1. tetragonal HoRh$_2$P$_2$ in #129: r2SCAN volume 15.8 Å³ per atom